Computed values

Compound, Case, Theory, Remark, Log10 of the uptake rate on Mo(110) over that on aminated cristobalite (250 °C), Log10 of the uptake rate on Mo(110) over that on aminated cristobalite (400 °C), Log10 of the uptake rate on Mo(110) over that on aminated cristobalite (550 °C)
bare Mo(110) versus α-cristobalite SiO2(101) with 4.9 NH2 per nm², "initial uptake of MoCl5 with no inhibitor, precursor at 10 Pa", transition-state theory on r²SCAN+rVV10 (no better than guessing on published processes), "this method missed its lab check on sticking probabilities; first steps on ideal surfaces, not a film's selectivity; the slab has a lower form; this approach missed its lab check on selectivity; uptake on Mo(110) may be too high", 0.0, 0.0, 0.1